First-principles data

Q: What does ωB97M-V//ωB97X-D3(BJ) give for the ionizing electron–W(C$_6$H$_6$)(CO)$_3$ collision in the gas phase that yields the W(C$_6$H$_6$)(CO)$_2$ cation, a neutral CO fragment and 2 free electrons (remark: not checked against measurements; far from the other functionals)?
A: The reaction threshold energy from thermochemistry at 0 K is 9.08 eV.

Task: estimate the ωB97M-V//ωB97X-D3(BJ) result for the gas-phase electron–LaCl$_2$Br collision process yielding the LaClBr⁺ fragment ion, a neutral Cl atom and 2 free electrons (remark: not checked against measurements).
Answer: reaction threshold energy from thermochemistry at 0 K 11.28 eV

Task: estimate the r2SCAN+rVV10 result for ethanol adsorbed on bare Mo(110) surface (in-plane cell area 1.12 nm²).
Answer: adsorption-induced dipole moment per cell, positive if its positive end points away from the surface 0.57 e Å, work function change ΔΦ on adsorption -0.94 eV, ZPE correction to the adsorption energy 0.03 eV and molar entropy of adsorption (harmonic) at 250 °C and 1 bar -160 J/(mol K)

Task: estimate the CCSD(T)//ωB97X-D3(BJ) result for gaseous GaMe2Cl (name: chlorodimethylgallium) (remark: not checked against measurements).
Answer: adiabatic ionization energy 9.48 eV, EA_adiab 0.43 eV and vertical photodetachment energy of the anion 1.46 eV

Q: What does transition-state theory on HSE06-D3(BJ)//r2SCAN+rVV10 give for bis(ethylcyclopentadienyl)ruthenium adsorbed on a full inhibitor layer of (dimethylamino)trimethylsilane (bound by SiMe3(NMe2) + H* → SiC3H9* + C2H7N; 2.5 per nm²) on a-HfO$_2$ slab with 6.7 surface OH per nm² (1.19 nm² supercell, gas pressure 10 Pa) (remark: not checked against measurements; one patch of a glass that a learned potential made; with estimated vibrations)?
A: The log10(θ) at adsorption-desorption equilibrium for the intact molecule, 250 °C, reactions ignored is -5.5.

Task: estimate the HSE06 on r2SCAN geometries result for an O atom (bonded to 1 Ga and 3 Zn; to 1 Ga and 2 Zn without the defect; 3.21 Å from the defect) at interstitial H (charge -1; as a hydroxyl; nearest metals Ga at 2.3 Å, Zn at 2.3 Å, Zn at 2.4 Å, Zn at 2.6 Å and Zn at 2.7 Å) in amorphous gallium zinc oxide with an atomic Ga:Zn ratio of 1:2 (remark: such values missed their lab check; a learned potential made the glass; metals trap two of the electrons, and in HSE06 such forms are almost never as stable as charge +1; includes a lasting rearrangement of the glass).
Answer: ¹⁷O quadrupole coupling constant (C_Q) -3.31 MHz

Q: What does r2SCAN give for an In atom (bonded to 6 O; 2.72 Å from the defect) at interstitial H (charge +1; as a hydroxyl; nearest metals Ga at 2.4 Å, In at 2.7 Å, Ga at 3.3 Å, Zn at 3.5 Å and Ga at 3.7 Å) in a-InGaZnO$_4$ (low density, 4.75 g/cc) (remark: not checked against measurements; a learned potential made the glass; without the cell's charged background, about 0.2 eV higher per unit of positive charge; with the core hole its sign may differ)?
A: The ΔE$_B$(In 1s, initial state) with respect to the pristine-film In average is -0.10 eV and the In 1s binding energy shift in the initial-state approximation, relative to the same atom without the defect is 0.10 eV.

Task: estimate the scalar-relativistic MP2 result for a pair of neutral K and Sb atoms in vacuum (lowest-energy state found, with respect to the isolated atoms) (remark: not checked against measurements).
Answer: E$_{int}$ at R = 0.6 Å 1009.9 eV, E$_{int}$ at R = 0.7 Å 598.3 eV, E$_{int}$ at R = 0.8 Å 374.6 eV, E$_{int}$ at R = 0.9 Å 247.3 eV, E$_{int}$ at R = 1 Å 168.0 eV and E$_{int}$ at R = 1.1 Å 115.9 eV

Q: What does transition-state theory on rev-vdW-DF2//r2SCAN+rVV10 give for the reaction [C5H9O2]* + Ru(EtCp)2 → EtCp* + [C5H9O2]Ru(EtCp) (Ru(EtCp)2 = bis(ethylcyclopentadienyl)ruthenium) at a full inhibitor layer of pivalic acid (bound by tBuCOOH + OH* → C5H9O2* + H2O; 2.8 per nm²) on a-SiO$_2$ slab with 4.1 surface OH per nm² (1.45 nm² supercell, gas pressure 10 Pa) (remark: not checked against measurements; from a constrained structure, not a true saddle; one patch of a glass that a learned potential made; the slab has a lower form; with estimated vibrations)?
A: The log10(k/s⁻¹) from the adsorbed state at 250 °C is -33.7.

Task: estimate the rev-vdW-DF2 result for SiCl$_4$ adsorbed on CoSi(100) exposing both Co and Si atoms.
Answer: ZPE change on adsorption 0.02 eV, q$_{ads}$ (Bader) -0.03 e, work function change upon adsorption at one adsorbate per 1.17 nm² -0.42 eV and ω$_{max}$ of the adsorbate (harmonic) 596 cm⁻¹

Q: What does rev-vdW-DF2 give for the reaction SiI2N(C(CH3)(NCH3))(CH3)* → SiIN(C(CH3)(NCH3))(CH3)* + I* on Sc/Si-terminated ScSi(010) (axes c < a < b) (remark: this method missed its lab check; the program warned about an electronic state; the saddle is mainly another motion than the bond's breaking)?
A: The E$_a$ from the adsorbed reactant is 0.05 eV.

Q: What does DD-r2SCAN give for a P atom occupying a Si lattice site in 4H-carborundum (lowest-energy structure taken separately for each charge) (remark: not checked against measurements)?
A: The V$_{rel}$ (q = +1, E$_F$ = VBM) is -2.6 Å3, the relaxation volume in charge state +1 with the Fermi level at the conduction band minimum is -2.1 Å3, the slope of defect formation energy vs. (001) biaxial tensile strain, charge state +1, Fermi level at VBM is 35 meV/% and the strain sensitivity of the charged-state formation energy at the VBM, q = +1, uniaxial tensile stress along [100], signed per unit tensile strain is 14 meV/%.

Task: estimate the ωB97M-V//ωB97X-D3(BJ) result for the gas-phase dissociative electron attachment e⁻ + GeMe3(OPh) → GeMe3 + OPh⁻ (remark: not checked against measurements).
Answer: reaction threshold energy from thermochemistry at 0 K 1.17 eV

Task: estimate the LC-ωPBE-D3(BJ)/SMD//B3LYP-D4 with no outer waters and a literature proton hydration energy result for the aqueous equilibrium [Ir(OH)4(H2O)2] ⇌ [Ir(OH)5(H2O)]⁻ + H⁺ (remark: the same calculation in ωB97M-V/SMD missed its lab check; the method's mean absolute error on like measurements is 4.1 log units).
Answer: pKa (25 °C) 6.6

Q: What does r2SCAN+rVV10 give for a freestanding Hf$_{0.5}$Zr$_{0.5}$O$_2$ membrane with (001) faces and 6 cation layers, derived from the polar oIII polymorph (Pca2_1) (polar axis c, Hf and Zr in alternate planes, with 1 × (O²⁻ added on the positive face and O²⁻ taken off on the negative face) per 26 Å² cell, faces named by its polarization as cut) (remark: not checked against measurements; the film left that phase as it relaxed, and what it became depends on the search)?
A: The slab energy in excess of the bulk crystal divided by the total area of both surfaces is 1.779 J m⁻², the relative energy ΔE referenced to monoclinic P21/c bulk is 528.8 meV per cation and the vacuum level offset ΔE$_{vac}$ (positive polar face minus negative polar face) is 0.00 eV.

Q: What does RPBE//rev-vdW-DF2 give for RhCl(PF3)2* on Rh(111) (remark: the same calculation in rev-vdW-DF2 missed its lab check on binding energies)?
A: The adsorption free energy in the harmonic approximation at 200 °C and 10 Pa is -0.04 eV, the adsorption free energy in the harmonic approximation at 300 °C and 10 Pa is 0.25 eV and the adsorption free energy in the harmonic approximation at 400 °C and 10 Pa is 0.54 eV.